Calculations on ScRhTe in P6_3mc (elements: metals) with r²SCAN (remark: another defect is cheaper) yield a formation energy of the most stable exchange antisite pair of 3.94 eV. Calculations on RbCuZrS3 in Cmcm (elements: metals) with r²SCAN yield a formation energy of the most stable exchange antisite pair of 2.23 eV. Calculations on ScNi3 in P-4m2 (elements: metals) with r²SCAN yield a formation energy of the most stable exchange antisite pair of 0.17 eV. Calculations on scandium digermanide in Cmcm with r²SCAN yield a formation energy of the most stable exchange antisite pair of 2.65 eV. Calculations on weberite-type Gd3NbO7 in Cmcm with r²SCAN yield a formation energy of the most stable exchange antisite pair of 1.34 eV. Calculations on B2 HfCo in Pm-3m (elements: metals) with r²SCAN yield a formation energy of the most stable exchange antisite pair of 3.63 eV. Calculations on ThAl4C4 in P2/m with r²SCAN yield a formation energy of the most stable exchange antisite pair of 0.71 eV. With r²SCAN, we obtain for Rh2FeAl in Fm-3m (elements: metals) a formation energy of the most stable exchange antisite pair of 0.27 eV. Calculations on PtSi2 in Pnnm with r²SCAN yield a formation energy of the most stable exchange antisite pair of 2.17 eV. Calculations on Mn3In3TiSbO12 in P1 with r2SCAN+U yield a formation energy of the most stable exchange antisite pair of -0.15 eV. Calculations on KCo2Al9 in P6/mmm (elements: metals) with r²SCAN yield a formation energy of the most stable exchange antisite pair of 3.21 eV. Calculations on chalcopyrite copper indium diselenide with r²SCAN yield a formation energy of the most stable exchange antisite pair of 0.78 eV.